{"formula": "Ca2GaRhO6", "sg": "P21/c", "xc": "r2SCAN", "electrons per atom (filled shells, Ga 4s)": 0.5, "band centre from the Fermi level (filled shells, Ga 4s) [eV]": -6.98, "electrons per atom (filled shells, Ga 4p)": 0.7, "band centre from the Fermi level (filled shells, Ga 4p) [eV]": -4.74, "electrons per atom (filled shells, Rh 4d)": 6.7, "band centre from the Fermi level (filled shells, Rh 4d) [eV]": -4.20}
{"formula": "RbScO2", "sg": "R-3m, rhombohedral", "xc": "r2SCAN", "elastic constant (C11) [GPa]": 227, "elastic constant (C12) [GPa]": 66.1, "elastic constant (C13) [GPa]": 39.0, "elastic constant (C33) [GPa]": 218, "elastic constant (C44) [GPa]": 44.5, "elastic constant (C14) [GPa]": 7.9}
{"formula": "CdHfTeO6", "sg": "P-31c, trigonal", "xc": "r2SCAN", "nearest neighbours (Te–O) [Å]": 1.93, "nearest neighbours (Hf–O) [Å]": 2.09, "nearest neighbours (Cd–O) [Å]": 2.35}
{"formula": "LaZr2Zn", "sg": "P4mm, tetragonal", "xc": "r2SCAN", "volume [Å³ per atom]": 24.3}
{"formula": "VTeSe4", "sg": "C2/m, monoclinic", "xc": "r2SCAN+rVV10", "net magnetic moment [μB per atom]": 0.18}
{"formula": "Ba2SrCaPt", "sg": "P4/mmm, tetragonal", "xc": "r2SCAN", "states at the Fermi level [per eV per atom]": 0.72}
{"formula": "Fr2RbScF6", "sg": "Fm-3m", "xc": "r2SCAN", "formation energy [eV per atom]": -3.54}
{"formula": "MnPd3Sb", "sg": "P4/mmm, tetragonal", "xc": "r2SCAN", "electrons per atom (filled shells, Sb 5p)": 3.5, "band centre from the Fermi level (filled shells, Sb 5p) [eV]": -4.34}
{"formula": "CaInGa", "sg": "C2/m", "xc": "r2SCAN", "reflectance (450 nm) [%]": 62, "reflectance (550 nm) [%]": 61, "reflectance (633 nm) [%]": 57, "reflectance (650 nm) [%]": 56}
{"formula": "Rb4H3Cl", "sg": "Cmmm, orthorhombic", "xc": "r2SCAN+rVV10", "nearest neighbours (Rb–H) [Å]": 2.96, "nearest neighbours (Rb–Cl) [Å]": 3.18}
{"formula": "Ca8AuBi5", "sg": "I-4, tetragonal", "xc": "r2SCAN shifted to the HSE06 gap+SOC", "refractive index at long wavelengths": 3.88, "electronic permittivity": 15.0, "refractive index at 589 nm": 3.73, "birefringence at long wavelengths": 0.202, "birefringence at 589 nm": 0.229, "onset of direct absorption at 1 per μm [eV]": 0.71}
{"formula": "CaPu2F7", "sg": "R-3m, rhombohedral", "xc": "r2SCAN+U", "site moments (Pu) [μB]": 4.72}